DFT results

* Ce₂YN₃ in Immm: DFT-r2SCAN formation enthalpy -1.77 eV per atom
* C₁₆H₁₆N₂O in P2₁: r2SCAN+rVV10 formation enthalpy -0.09 eV per atom
* Pd₂RhSb in P4/mmm: DFT-r2SCAN formation enthalpy -0.31 eV per atom
* C₄H₁₇MnN₃O₁₀S in P1̄: r2SCAN+U+rVV10 formation enthalpy -0.87 eV per atom